MgSnO2 in P4/nmm / r2SCAN+rVV10 / average electron effective mass 0.51 m_e